First-principles data

Within HSE06 on r2SCAN geometries, an H atom (neighbours Zn at 1.83 Å (which has 4 O); nearest O at 2.16 and 2.39 Å) with the most spin in its sphere at interstitial H (charge 0; as H on metal; nearest metals Zn at 1.8 Å, Ga at 2.2 Å, Zn at 2.4 Å, Zn at 2.6 Å and Ga at 2.7 Å) in amorphous InGaZnO₄ quenched at 3 K/ps (remark: a learned potential made the glass; this form is never the stable one in HSE06) is found to have a ¹H isotropic hyperfine coupling constant of 1031 MHz, a ¹H A-tensor principal value (smallest by absolute value) of 1027 MHz, a ¹H hyperfine interaction along the principal axis of second-strongest coupling of 1031 MHz and a principal ¹H hyperfine coupling constant of greatest magnitude of 1035 MHz.